Simulation summary

one Na atom on free-standing pristine graphene, at 2% biaxial tension, where it lands by r2SCAN+rVV10 (remark: the spin state depends on the k-mesh) => Hirshfeld moment of Na 0.00 μB, net spin moment 0.0 μB